Simulation summary

At the PBEsol on HSE06 geometries level, Co on Ti's site in rutile TiO2 (space group P42/mnm) (charge -1, spin 2, about D2h symmetry) (remark: the ground state is unsure) shows a net unpaired spin on all cobalt atoms combined of 2.85 electrons, a net unpaired spin on all oxygen atoms combined of 1.00 electrons and a net unpaired spin on all titanium atoms combined of 0.15 electrons.
According to harmonic transition-state theory on optB88-vdW//rev-vdW-DF2, the reaction Mo(CH2CHCHCH2)3* → Mo(CH2CHCHCH2)2* + CH2CHCHCH2* on Mo(110) precovered with 11.4 O per nm² (1.75 nm² cell) (remark: the same calculation in rev-vdW-DF2 missed its lab check on clean surfaces' barriers; the layer has a lower arrangement that the search missed; the barrier may be far too high, as the path may not begin at the reactant's lowest pose; the layer rearranges into a higher form than its reference, and a lower one may exist; any barrier to entering the layer is left out; only an estimate, as no saddle converged; may be too fast, as any rise to the separated fragments isn't counted) has a log10 of the reactive sticking coefficient at 300 °C, neglecting site blocking by the layer of -3.7.